Calculated properties

GaAlSb2 [P-4m2] (+2.4% (001) biaxial strain) was studied in r2SCAN, where its harmonic average of the effective mass of holes over crystal directions equals 0.107 m_e, its ΔE vs. the undeformed cell equals 8.712 meV/atom and its mean in-plane normal stress in the tension-positive convention equals 1.960 GPa.